DFT results

| compound | symmetry | experimental value | method | calculated minimum direct band gap [eV] | calculated fundamental gap including spin–orbit effects [eV] | ρ [g/cm^3] | E_hull (compound itself excluded from the hull) [meV/atom] |
|---|---|---|---|---|---|---|---|
| rhombohedral K2Sn2O3 | R-3m | density 3.98 g/cm³ (rhombohedral) | hybrid DFT (HSE06) | 1.78 | 1.67 | 3.99 | -46 |